## Pb₂SbBr (space group P3m1), (0001) plane strained biaxially by -0.75%
r2SCAN results
lattice constant a: 4.505 Å
lattice constant c: 8.771 Å
density: 6.637 g/cm³
mean distance to the nearest neighbour: 3.087 Å
shortest distance from Br to its first shell of neighbours: 3.122 Å
longest distance from Br to its first shell of neighbours: 3.567 Å

## Ta₃As₅ (space group Pmmm)
PBEsol results
volume: 17 Å³ per atom